compound & space group & system & method & remark & result \\
\hline
AlN (aluminium nitride) & - & pair made of a C atom occupying a N lattice site and a missing N atom, charge +1, spin 1/2, about Cs symmetry, nucleus: Al with 3 N at 1.83 to 1.85 Å, with the most spin, mean of 2 alike & HSE06 hybrid DFT & - & quadrupole coupling constant C$_Q$(²⁷Al) 23.1 MHz; η$_{EFG}$ 0.13; net spin within the atom's Voronoi cell 0.198 electrons; s contribution to the site's PAW-sphere spin magnetisation 0.006 electrons; p-orbital spin population in the atom's PAW sphere 0.028 electrons; d-projected spin magnetization within the atom's PAW sphere 0.007 electrons \\
alpha-Al2O3 & R-3c & C on O's site, charge +1, spin 1/2, about C1 symmetry, nucleus: Al with 6 O at 1.83 to 1.97 Å, 2.92 Å from the atom with the most spin & DD-PBE0 on HSE06 geometries & this charge is never the stable one & quadrupole coupling constant C$_Q$(²⁷Al) 5.03 MHz; net spin within the atom's Voronoi cell 0.005 electrons \\
Si (elemental silicon) & - & pair made of a substitutional Al impurity and a substitutional Au impurity, charge -1, spin 1/2, about Cs symmetry, nucleus: Al with 3 Si at 2.43 to 2.44 Å and 1 Au at 2.53 Å, part of the defect, 3.77 Å from the atom with the most spin & DD-PBE0 on HSE06 geometries & - & quadrupole coupling constant C$_Q$(²⁷Al) 15.3 MHz; net spin within the atom's Voronoi cell 0.014 electrons \\
GaN (gallium(III) nitride) & - & pair made of an Al atom occupying a Ga lattice site and a N interstitial, charge 0, spin 1/2, about C1 symmetry, nucleus: Al with 5 N at 1.85 to 2.15 Å, part of the defect, 1.85 Å from the atom with the most spin & r²SCAN on HSE06 geometries & - & quadrupole coupling constant C$_Q$(²⁷Al) 9.32 MHz; net spin within the atom's Voronoi cell 0.006 electrons \\